Computed values

MS2 predicts that MgBa2S2I2 (space group I4/mmm) has a volume of 32 Å³ per atom.

r2SCAN+rVV10 predicts that V3Ti (space group P4/nmm) has a volume of 14 Å³ per atom.

WC gives Ga3InAs2P2 (space group Pmm2) a volume of 23 Å³ per atom.

DFT-LDA gives Sn2NiFeNb2 (space group I-42d) a volume of 17 Å³ per atom.

r2SCAN meta-GGA gives AlZn4Cu4 (space group I4/mmm) a volume of 13 Å³ per atom.

SevenNet-l3i5+D3(BJ) (machine-learned potential) gives TiBa6O8 (space group Fm-3m) a volume of 21 Å³ per atom.

GGA-PBEsol gives Cu4FeS4 (space group I-42m) a volume of 16 Å³ per atom.

GGA-PBEsol gives Al3CuY2 (space group P63/mmc) a volume of 19 Å³ per atom.

rigid-ion Morse (force field) predicts that Mg2BaO3 (space group Immm) has a volume of 13 Å³ per atom.

r2SCAN meta-GGA gives Cu3NiRu3 (space group Fmm2) a volume of 12 Å³ per atom.

HSE12 gives Al5NiPt2CuCo (space group Amm2) a volume of 13 Å³ per atom.

r2SCAN meta-GGA predicts that Ca4Nb4Sn3Ge (space group Amm2) has a volume of 24 Å³ per atom.

GGA-PBEsol predicts that Ga5Ge (space group Cmmm) has a volume of 18 Å³ per atom.

MS1 gives SnSe3 (space group P21/m) a volume of 29 Å³ per atom.

r2SCAN meta-GGA gives Cr6V (space group C2/m) a volume of 11 Å³ per atom.

GGA-PBEsol gives AlZnCa (space group Imm2) a volume of 21 Å³ per atom.

SevenNet-0 (machine-learned potential) predicts that PtVB (space group Cmcm) has a volume of 11 Å³ per atom.

GGA-PBEsol predicts that Cd3ZnMg4S8 (space group P1) has a volume of 23 Å³ per atom.

r2SCAN+D3(BJ) gives AlCu2Ca (space group R-3m) a volume of 19 Å³ per atom.

r2SCAN+rVV10 gives Co3IrNb2 (space group P63/mmc) a volume of 13 Å³ per atom.

r2SCAN meta-GGA gives CoFe4Si (space group P4/mmm) a volume of 11 Å³ per atom.

r2SCAN meta-GGA gives InMg5 (space group Amm2) a volume of 23 Å³ per atom.

r2SCAN+rVV10 predicts that NiRu4V3 (space group I4/mmm) has a volume of 13 Å³ per atom.

GGA-PBEsol predicts that Ru8SiGe3 (space group Pm) has a volume of 13 Å³ per atom.